Simulation summary

Formula	System	Theory	Remark	Core-level Si 2p3/2 binding energy (from the vacuum level of the adsorbate-free surface, calibrated to one measured line) [eV]	Core-level Si 2p3/2 binding-energy shift (relative to the substrate's own line) [eV]	Initial-state part of the Si 2p3/2 shift (relative to the substrate's own line) [eV]	Final-state (screening) part of the Si 2p3/2 shift (relative to the substrate's own line) [eV]
dried amorphous SiO2, with strained, exposed Si and 1.4 free OH per nm²	surface Si atom (bonded to 3 O, and to O of the adsorbate; 0.9 Å below the adsorbate-free surface's top heavy atom) beside reacted H2O (split into OH (on Si) and H (on O)), coverage 0.69 per nm²	r2SCAN ΔSCF on r2SCAN+rVV10 geometries	its lab check passed, but had no case like this; one small patch, and a learned potential made the glass; the surface is metastable, as it has a lower form; other products may be lower	109.00	0.19	0.00	0.19